Computed values

Compound, Symmetry, Theory, Remark, Harmonic mean of the directional hole effective masses [m_0]
InAl₂P₂Sb, #8, GGA-PBEsol, doubtful, 0.213